We ran G0W0 from r²SCAN on 1T-HfS2 (P-3m1) and found that its fast impact-ionisation onset E_onset (electrons, G0W0) is 5.92 eV, its calculated E_g (G0W0, as used in the ionization rates) is 2.21 eV, its G0W0 onset energy for rapid impact ionization by hot holes is 4.1 eV and its G0W0 electron lifetime at 15 eV above the CBM is 0.57 fs. Experimentally, it has a band gap of 1.96 eV.
When a (010) slab of CdO6Sr2W (P2_1/c) is calculated with r2SCAN meta-GGA, the surface energy σ is 1.02 J/m2.
We ran HSE06, on the structure from r²SCAN+U on Li5Fe3As2O10 (P1) and found that its ε_∞ is 3.84.
When CHf6N5 (C2/m) is calculated with anisotropic Eliashberg theory in r²SCAN, the Tc within anisotropic Migdal-Eliashberg theory at the r2SCAN level is 4.1 K.
When AuTc5Zr6 (P-3m1) is calculated with r2SCAN meta-GGA, the heat of formation is -0.46 eV/atom.
We ran HSE06 hybrid DFT on As3O8Tl (P-3) and found that its ε_∞ is 3.11, its lowest zone-center optical phonon frequency is 7 cm^-1 and its max. Gamma-point phonon frequency (incl. LO/TO splitting) is 987 cm^-1.
When Mo2O3 (R-3c) (temperature: 300) is calculated with Boltzmann equation in the hybrid HSE06, the mode-averaged relative phonon linewidth ⟨Γ/ω⟩ (HSE06 + BTE, 300 K) is 2.24 % and the coherence (tunnelling) conductivity normalised to total κ_L at 300 K (HSE06 + BTE) is 4.01 %.
When a (201) slab of AlFe14V (Cmmm) is calculated with r2SCAN meta-GGA, the surface energy σ is 2.57 J/m2.
When BiO4Sr2 (Pbam) is calculated with r2SCAN meta-GGA, the magnetic moment is 0.00 Bohr magnetons per atom.
We ran G0W0 from r²SCAN on half-Heusler MgPtSb (F-43m) and found that its τ_e at 2 eV (G₀W₀) is 8.4 fs, its G0W0 electron inelastic mean free path at 2 eV is 5.7 nm, its G0W0 electron inelastic mean free path at 5 eV is 2.0 nm, its inelastic lifetime τ of 2 eV holes in the G0W0 approximation is 4.9 fs and its hole λ_inel (2 eV, G₀W₀) is 3.1 nm.
We ran r²SCAN, with independent particles on FeGa2Mn (P4/mmm) and found that its film k at 365 nm is 3.00 and its n (film, λ = 365 nm) is 3.35.
We ran r2SCAN meta-GGA on the (110) surface of Ti4NbCo5 (P4/mmm) and found that its work function Φ is 4.19 eV.
When AgAlSnTe4 (I-4) is calculated with HSE06 hybrid DFT, the magnetic moment is 0.00 Bohr magnetons per atom.
When the (211) surface of Nb3Sb (Pm-3n) is calculated with r2SCAN meta-GGA, the work function Φ is 3.80 eV.
We ran strained cells' stresses (r²SCAN+rVV10) on Cu2Se3Ti (C2/m) and found that its longitudinal modulus used as AMSET input is 103 GPa.
When a (001) slab of CaSnSr (Pnma) is calculated with r²SCAN+rVV10, the surface energy σ is 0.77 J/m2.